Compound, Case, Method, Remark, Molybdenum 3d5/2 electron binding energy below the Fermi level after calibration against a single experimental peak [eV], Binding energy offset of the molybdenum 3d5/2 photoemission peak from the substrate's own peak [eV], Initial-state component of the Mo 3d5/2 binding energy shift with respect to the substrate line [eV], Mo 3d5/2 final-state shift vs. the substrate line [eV]
clean (110) surface of molybdenum, "surface Mo atom (bonded to 10 Mo, and to Ta and Cl of the adsorbate; level with the adsorbate-free surface's top heavy atom; one of 2 alike) beside the adsorbed product of the step TaCl5 → TaCl4* + Cl*, θ = 0.89 nm⁻²", r2SCAN ΔSCF on r2SCAN+rVV10 geometries, "its lab check passed, but had no case like this; the product may have lower forms", 227.55, -0.34, -0.34, 0.00